{"formula": "LuY3N4", "sg": "Cmmm", "xc": "r2SCAN", "formation energy [eV per atom]": -2.0}
{"formula": "ZrCaN₂", "sg": "No. 166", "xc": "r2SCANh", "formation energy [eV per atom]": -1.8}
{"formula": "Zn₄B₆O₁₃", "sg": "No. 217", "xc": "r2SCAN", "formation energy [eV per atom]": -2.3}
{"formula": "Pd₅La₃", "sg": "No. 189", "case": "no spin", "xc": "r2SCAN", "formation energy [eV per atom]": -0.9}
{"formula": "CuNd₂BaO₅", "sg": "No. 127", "xc": "r2SCAN+U+rVV10", "formation energy [eV per atom]": -3.0}
{"formula": "In₃Sc₅Li", "sg": "No. 193", "xc": "r2SCAN", "formation energy [eV per atom]": -0.4}
{"formula": "akimotoite (MgSiO₃)", "xc": "r2SCAN", "formation energy [eV per atom]": -3.0, "lab value": "formation enthalpy = -1486.6 kJ/mol (ilmenite, 298 K)"}
{"formula": "TiLi₂SiO₅", "sg": "No. 129", "xc": "r2SCAN+U", "formation energy [eV per atom]": -3.0}
{"formula": "cubic double perovskite WZnBa₂O₆", "xc": "r2SCAN", "formation energy [eV per atom]": -2.7}
{"formula": "zavaritskite (BiOF)", "xc": "r2SCAN", "formation energy [eV per atom]": -1.9}
{"formula": "NiLaCl", "sg": "No. 164", "xc": "r2SCAN+rVV10", "formation energy [eV per atom]": -1.4}
{"formula": "spinel Mn₂MgO₄", "sg": "No. 141", "xc": "r2SCAN+U", "formation energy [eV per atom]": -2.3}
{"formula": "RhNaTe₂", "sg": "No. 164", "xc": "r2SCAN+rVV10", "formation energy [eV per atom]": -0.7}
{"formula": "CaRhCu", "sg": "Pnma", "xc": "r2SCAN", "formation energy [eV per atom]": -0.2}
{"formula": "ZnBaO₂", "sg": "No. 152", "xc": "HSE06", "formation energy [eV per atom]": -2.1}
{"formula": "Cd₃Te₂S", "sg": "No. 44", "xc": "r2SCAN+rVV10", "formation energy [eV per atom]": -0.6}
{"formula": "Y₂CaSe₂S₂", "sg": "No. 10", "xc": "r2SCAN+rVV10", "formation energy [eV per atom]": -2.3}
{"formula": "Ti₃GeO₈", "sg": "No. 121", "xc": "r2SCAN", "formation energy [eV per atom]": -2.8}
{"formula": "NiTe₂O₅", "sg": "No. 62", "xc": "r2SCAN+U", "formation energy [eV per atom]": -1.2}
{"formula": "AlAg₃", "sg": "No. 146", "xc": "r2SCAN", "formation energy [eV per atom]": -0.1}
{"formula": "tetragonal Cu₂S", "xc": "HSE06", "formation energy [eV per atom]": -0.3, "lab value": "Cu2S (phase not stated): formation enthalpy = -79.5 kJ/mol"}
{"formula": "Er2V2O7", "sg": "Fd-3m", "xc": "r2SCAN", "formation energy [eV per atom]": -3.3}
{"formula": "MgHg4S5", "sg": "I-4", "xc": "r2SCAN+rVV10", "formation energy [eV per atom]": -0.5}
{"formula": "scheelite-type CrSrO₄", "xc": "r2SCAN", "formation energy [eV per atom]": -2.5, "lab value": "CrSrO4 (monoclinic, P21/c): formation enthalpy = -1435 kJ/mol"}